Calculated properties

We ran DFT (PBEsol) on MgZrSi [P6̄m2] and found that its bulk elastic modulus is 96 GPa. We ran rev-vdW-DF2 on Mn2CoZn [P4mm] (-1.5% biaxial strain in the (100) plane) and found that its total magnetic moment per atom is 1.6 μB per atom. When NbPt2 [Immm] (-1.6% biaxial strain in the (001) plane) is calculated with HSE06 hybrid DFT, the lowest Γ-point phonon frequency excluding acoustic modes (imaginary reported as negative) is 114.6 cm⁻¹. When ordered MgSe₀.₈Te₀.₂ [R3m] is calculated with r2SCAN meta-GGA, the calculated bandgap is 2.2 eV. When AlMn₄Nb [F4̄3m] is calculated with MS-B86bl, the electronic DOS in a window of about ±0.2 eV centered on the Fermi energy is 0.821 states/eV per atom, the spin polarization near EF is 38.43 % and the maximum spin magnetic moment on a single atom is 0.916 μB. We ran SCAN on ScLiC [F4̄3m] (+2% uniaxial deformation along [111], cell otherwise fixed) and found that its calculated minimum direct band gap is 1.198 eV. When AgCuAu₂Sc₂ [I4/mmm] is calculated with DFT-LDA, the cell volume per atom is 16 Å^3/atom. We ran DFT (PBEsol) on NaKCs₂OI₂ [Immm] and found that its cell volume per atom is 37 Å^3/atom.